Simulation summary

Cd3InAlO6 (R3m), neutral O vacancy (site 2 of 6), 33-atom cell, from the pure elements by DFT-HSE06 (remark: doubtful: it includes the strain energy of another functional's geometry) → formation enthalpy 2.33 eV
YOs2Si2 (I4/mmm), neutral Si vacancy, 25-atom cell by BEEF-vdW → density of states within about 0.4 eV of the Fermi energy 0.614 states/eV per atom
ordered Ba₀.₈₇₅Sr₀.₁₂₅S (P6̄m2, no. 187) by DFT-r2SCAN → cell volume per atom 32.0 Å³/atom
TeAsCl (P3m1, no. 156), 2D slab, 2L by DFT (LDA) → calculated VBM–CBM gap 0.31 eV